Computed values

compound  symmetry  functional  result  experiment
rhombohedral CaHgO2  No. 166  HSE06 hybrid DFT  calculated least direct gap 4.25 eV  -
monoclinic Ba3HfTa4O15  No. 7  HSE06 hybrid DFT  calculated least direct gap 4.15 eV  -
rhombohedral RbZn4P3  No. 166  HSE06 hybrid DFT  calculated least direct gap 1.33 eV; calculated band gap with spin-orbit coupling 1.12 eV  -
monoclinic LuTa3O9  No. 11  HSE06 hybrid DFT  calculated least direct gap 5.14 eV; calculated band gap with spin-orbit coupling 4.92 eV; density 9.02 g/cm³; energy above competing phases 6 meV/atom  -
monoclinic InSb3Se6  No. 11  r²SCAN+rVV10  calculated least direct gap 0.38 eV  -
rhombohedral ordered Mg0.6Cd0.4Te  No. 160  HSE06 hybrid DFT  calculated least direct gap 2.23 eV  -
orthorhombic germanium diselenide (GeSe2)  No. 43  HSE06 hybrid DFT  calculated least direct gap 2.53 eV  GeSe2 (P21/c): band gap 2.5 eV (crystalline)
orthorhombic SbAsSe3  No. 62  HSE06 hybrid DFT  calculated least direct gap 0.99 eV; calculated band gap with spin-orbit coupling 0.89 eV  -